Computed values

baddeleyite-type HfO2, defect pair of a carbon-for-oxygen substitution and a lanthanum-for-hafnium substitution, O site, CN = 3 (Hf), d_avg = 2.08 Å, M = 2 μB (q = +1), 1 μB (q = 0), metastable at q = 0
functional: HISS + one-dimensional multiphonon theory with HSE06 coupling
remark: it has rearranged away from the named sites; one charge is never the lowest (negative U); other routes probably dominate; such values missed their lab check badly, and real capture can be far faster
direct multiphonon electron capture cross-section at 300 K, charge state +1: 1.1e-24 cm²